* ZrRuSi (P-62m), +1.2% shear strain between [1-100] and [0001]: r2SCAN meta-GGA mean distance to the nearest neighbour 2.572 Å, shortest distance from Zr to its first shell of neighbours 2.716 Å, longest distance from Zr to its first shell of neighbours 3.059 Å
* Mg2Cd2S3Se (R3m), on the lattice of Mg2Zn2S3Se: r2SCAN meta-GGA mean distance to the nearest neighbour 2.389 Å, mean distance from the Cd site to its 4 nearest neighbours 2.454 Å
* Rh4Ru5 (I4/mmm), on the lattice of Rh4Ni5: r2SCAN meta-GGA mean distance to the nearest neighbour 2.569 Å, mean distance from the Ru site to its 12 nearest neighbours 2.585 Å
* Mg4Sn3 (Immm), +1.8% shear strain between [100] and [010]: r2SCAN meta-GGA mean distance to the nearest neighbour 3.105 Å, shortest distance from Mg to its first shell of neighbours 3.058 Å, longest distance from Mg to its first shell of neighbours 3.339 Å
* tetragonal ordered Mn$_{3}$Si$_{0.5}$Ge$_{0.5}$C (I$\bar{4}$2m, #121), (001)-plane biaxial strain: +3%, cell clamped out of plane: r2SCAN meta-GGA mean distance to the nearest neighbour 2.107 Å, shortest distance from Si to its first shell of neighbours 2.464 Å, longest distance from Si to its first shell of neighbours 2.700 Å
* Hg3HfSe2Br6 (P21/c), +2.25% shear strain between [100] and [010]: HSE06 hybrid DFT mean distance to the nearest neighbour 2.572 Å, shortest distance from Se to its first shell of neighbours 2.527 Å, longest distance from Se to its first shell of neighbours 2.553 Å
* Na4Si3Ge (Pmm2), on the lattice of Na4Ga3Ge: DFT (PBEsol) mean distance to the nearest neighbour 2.795 Å, mean distance from the Si site to its 2 nearest neighbours 2.497 Å
* Cu5Ni4 (I4/mmm), on the lattice of Mo5Ni4: DFT (PBEsol) mean distance to the nearest neighbour 2.598 Å, mean distance from the Cu site to its 12 nearest neighbours 2.655 Å
* tetragonal Ni$_{3}$Zn (I4/mmm, #139), at the lattice parameters of NbNi$_{3}$: DFT (PBEsol) mean distance to the nearest neighbour 2.538 Å, mean distance from the Zn site to its 12 nearest neighbours 2.562 Å
* orthorhombic SnNiLaSi (Cmcm, #63), shear strain of +1.8% between the [100] and [010] directions: r2SCAN meta-GGA mean distance to the nearest neighbour 2.606 Å, shortest distance from Si to its first shell of neighbours 2.369 Å, longest distance from Si to its first shell of neighbours 2.384 Å
* orthorhombic Ru$_{5}$Co$_{2}$Fe (Cmmm, #65), at the lattice parameters of FeCo$_{2}$Ni$_{5}$: DFT (PBEsol) mean distance to the nearest neighbour 2.424 Å, mean distance from the Ru site to its 12 nearest neighbours 2.462 Å
* orthorhombic TiSc$_{2}$Ge (Cmcm, #63), at the lattice parameters of TiNb$_{2}$Ge: r2SCAN meta-GGA mean distance to the nearest neighbour 2.737 Å, mean distance from the Sc site to its 12 nearest neighbours 2.887 Å
* tetragonal Mn$_{5}$Ba$_{5}$O$_{13}$ (P4/m, #83), at the lattice parameters of Sr$_{5}$Mn$_{5}$O$_{13}$: r2SCAN meta-GGA mean distance to the nearest neighbour 2.056 Å, mean distance from the Ba site to its first shell of neighbours 2.791 Å
* PtHgF₆ (R-3), [0001] axis strained by +1.6%, remaining dimensions unchanged: HSE06 hybrid DFT mean distance to the nearest neighbour 1.988 Å, shortest distance from F to its first shell of neighbours 1.940 Å, longest distance from F to its first shell of neighbours 1.940 Å
* corundum-type indium(III) oxide, shear strain of +1.5% between the [0001] and [1$\bar{1}$00] directions: HSE06 hybrid DFT mean distance to the nearest neighbour 2.125 Å, shortest distance from O to its first shell of neighbours 2.122 Å, longest distance from O to its first shell of neighbours 2.272 Å
* trigonal ordered SnW$_{0.5}$Mo$_{0.5}$Se$_{4}$ (P3m1, #156), shear strain of +2.25% between the [0001] and [1$\bar{1}$00] directions: rev-vdW-DF2 mean distance to the nearest neighbour 2.650 Å, shortest distance from Se to its first shell of neighbours 2.591 Å, longest distance from Se to its first shell of neighbours 2.770 Å
* Cd5Hg2STe6 (Cm), +2.4% biaxial strain in the (001) plane, other dimensions held: HSE06 hybrid DFT mean distance to the nearest neighbour 2.802 Å, shortest distance from Te to its first shell of neighbours 2.862 Å, longest distance from Te to its first shell of neighbours 2.939 Å
* trigonal Zn$_{4}$Cd$_{2}$S$_{5}$Te (P3, #143), (0001)-plane biaxial strain: -4.5%, cell clamped out of plane: r2SCAN meta-GGA mean distance to the nearest neighbour 2.330 Å, shortest distance from Cd to its first shell of neighbours 2.462 Å, longest distance from Cd to its first shell of neighbours 2.733 Å
* tetragonal FeW$_{4}$ (I4/m, #87), at the lattice parameters of Cr$_{4}$Fe: r2SCAN meta-GGA mean distance to the nearest neighbour 2.410 Å, mean distance from the W site to its 14 nearest neighbours 2.613 Å
* orthorhombic Ti$_{2}$As (Pnma, #62), at the lattice parameters of Ti$_{2}$P: r2SCAN meta-GGA mean distance to the nearest neighbour 2.506 Å, mean distance from the As site to its 9 nearest neighbours 2.583 Å
* trigonal CrCsSO$_{6}$ (P312, #149), 120° spiral magnetic order: DFT (PBEsol) mean distance to the nearest neighbour 1.840 Å
* monoclinic Ni$_{7}$Nb$_{2}$ (C2/m, #12), shear strain of +1.5% between the [100] and [010] directions: r2SCAN meta-GGA mean distance to the nearest neighbour 2.375 Å, shortest distance from Nb to its first shell of neighbours 2.616 Å, longest distance from Nb to its first shell of neighbours 3.338 Å
* TaCo (Pmma), on the lattice of TaIr: r2SCAN meta-GGA mean distance to the nearest neighbour 2.634 Å, mean distance from the Co site to its 12 nearest neighbours 2.810 Å
* cubic ordered Hf$_{0.25}$Zr$_{0.75}$CoPtIn (P$\bar{4}$3m, #215), moments aligned ↑↑↓↓: DFT (PBEsol) mean distance to the nearest neighbour 2.766 Å